Simulation summary

According to r2SCAN, half-Heusler ScPtSb (F-43m) has a ρ of 9.38 g/cc, an energy relative to the most stable decomposition products of -265 meV per atom and a cohesion energy of 5.39 eV per atom.
According to r2SCAN, AuAl36B11N48 (P1) has a ρ of 3.50 g/cc, an energy relative to the most stable decomposition products of 252 meV per atom and a cohesion energy of 5.77 eV per atom.
According to r2SCAN+rVV10, orthorhombic Hf2Se3 (Fddd) has a ρ of 8.93 g/cc, a cohesion energy of 5.74 eV per atom and a DOS at EF of 0.389 per eV per atom.
At the r2SCAN level, rhombohedral KAcONH (R3m) shows a ρ of 5.66 g/cc and a cohesion energy of 4.40 eV per atom.
At the r2SCAN level, Sc4CuAu3 (Im-3m) shows a ρ of 9.19 g/cc, an energy relative to the most stable decomposition products of 7 meV per atom, a cohesion energy of 4.50 eV per atom and a DOS at EF of 0.61 per eV per atom.
According to r2SCAN+D4, orthorhombic HfTe6 (Cmcm) has a ρ of 6.37 g/cc, an energy relative to the most stable decomposition products of 49 meV per atom and a DOS at EF of 0.33 per eV per atom.
According to r2SCAN, tetragonal BaAu2O2 (I4_1/amd) has a ρ of 9.76 g/cc, an energy relative to the most stable decomposition products of 73 meV per atom and a cohesion energy of 4.16 eV per atom.
At the r2SCAN level, Mn3Nb8O16 (P-1) shows a ρ of 5.69 g/cc, an energy relative to the most stable decomposition products of 58 meV per atom and a cohesion energy of 6.41 eV per atom.
According to r2SCAN, hexagonal W4Si8N16F (P6_3mc) has a ρ of 5.84 g/cc, a cohesion energy of 6.22 eV per atom and a DOS at EF of 0.047 per eV per atom.
According to r2SCAN+U, orthorhombic Ba16LaCu7NbTe7O48 (Cmmm) has a ρ of 6.72 g/cc and an energy relative to the most stable decomposition products of 28 meV per atom.
At the r2SCAN level, triclinic ScTi3Sn7SbO16 (P1) shows a ρ of 5.30 g/cc and a cohesion energy of 5.39 eV per atom.
According to r2SCAN, tetragonal Nb2MoSb (P4_2/mmc) has a ρ of 9.48 g/cc, an energy relative to the most stable decomposition products of 30 meV per atom, a cohesion energy of 5.48 eV per atom and a DOS at EF of 0.49 per eV per atom.
According to r2SCAN+U+rVV10, monoclinic TiVO4 (C2/m) has a ρ of 3.87 g/cc and an energy relative to the most stable decomposition products of 25 meV per atom.
At the r2SCAN level, Lu3InCr6O24 (C2) shows a ρ of 4.91 g/cc, an energy relative to the most stable decomposition products of 20 meV per atom and a cohesion energy of 5.33 eV per atom.
At the r2SCAN+rVV10 level, monoclinic Rb3BAs2 (C2/c) shows a ρ of 3.39 g/cc, an energy relative to the most stable decomposition products of 59 meV per atom and a cohesion energy of 2.93 eV per atom. Measurements on it find a density of 3.334 g/cm³ (monoclinic, single crystal, X-ray density).
According to r2SCAN, MoFeSn (F-43m) has a ρ of 9.00 g/cc, an energy relative to the most stable decomposition products of 228 meV per atom and a cohesion energy of 4.29 eV per atom.
At the r2SCAN level, tetragonal Ca4Bi2O (I-42d) shows a ρ of 3.98 g/cc, an energy relative to the most stable decomposition products of 205 meV per atom and a cohesion energy of 3.78 eV per atom.
At the r2SCAN level, monoclinic Si22BAsO48 (C2) shows a ρ of 2.75 g/cc, an energy relative to the most stable decomposition products of 25 meV per atom and a cohesion energy of 6.34 eV per atom.
At the r2SCAN+rVV10 level, Be3Ge2SiAs6 (Pna21) shows a ρ of 4.66 g/cc, an energy relative to the most stable decomposition products of 14 meV per atom and a cohesion energy of 3.83 eV per atom.
At the r2SCAN level, trigonal Ba3MgZn2O6 (P3_112) shows a ρ of 5.45 g/cc, an energy relative to the most stable decomposition products of 31 meV per atom and a cohesion energy of 4.76 eV per atom.
At the r2SCAN level, tetragonal Ir2InSi2 (I4/mmm) shows a ρ of 11.27 g/cc, a cohesion energy of 5.58 eV per atom and a DOS at EF of 0.394 per eV per atom.
According to r2SCAN, hexagonal V2InC (P6_3/mmc) has a ρ of 7.17 g/cc, an energy relative to the most stable decomposition products of -4 meV per atom, a cohesion energy of 5.28 eV per atom and a DOS at EF of 0.60 per eV per atom.
According to r2SCAN, Er16Ru3Rh3Pt42 (R3m) has a ρ of 17.82 g/cc, an energy relative to the most stable decomposition products of 40 meV per atom and a DOS at EF of 0.69 per eV per atom.
At the r2SCAN level, monoclinic CsSc3Te5 (C2/m) shows a ρ of 4.96 g/cc, an energy relative to the most stable decomposition products of 9 meV per atom and a cohesion energy of 4.16 eV per atom.
At the r2SCAN level, tetragonal TlAgZn2Se4 (I-42m) shows a ρ of 6.11 g/cc, an energy relative to the most stable decomposition products of 21 meV per atom and a cohesion energy of 2.78 eV per atom.
At the r2SCAN+rVV10 level, hexagonal CsZr4N5 (P6_3/mmc) shows a ρ of 6.71 g/cc, an energy relative to the most stable decomposition products of 17 meV per atom, a cohesion energy of 6.57 eV per atom and a DOS at EF of 0.19 per eV per atom.
According to r2SCAN+U, monoclinic ordered Cs0.5Li0.5CuSi2O6 (C2/m) has a ρ of 3.74 g/cc and an energy relative to the most stable decomposition products of 33 meV per atom.
According to r2SCAN, triclinic Cs2Li2SiO4 (P-1) has a ρ of 4.30 g/cc, an energy relative to the most stable decomposition products of -24 meV per atom and a cohesion energy of 4.66 eV per atom.
According to r2SCAN+rVV10, monoclinic CaPbMgWO6 (Pc) has a ρ of 7.59 g/cc, an energy relative to the most stable decomposition products of 17 meV per atom and a cohesion energy of 5.85 eV per atom.
At the rev-vdW-DF2 level, monoclinic GaAlSe3 (C2/m) shows a ρ of 4.67 g/cc and an energy relative to the most stable decomposition products of 48 meV per atom.
According to OFR2, tetragonal MgHf2TiN4 (P4/mmm) has a ρ of 9.42 g/cc and a DOS at EF of 0.21 per eV per atom.
According to r2SCAN+rVV10, RbGa2Al5O2N6 (Cmc21) has a ρ of 4.24 g/cc, an energy relative to the most stable decomposition products of 63 meV per atom and a cohesion energy of 5.42 eV per atom.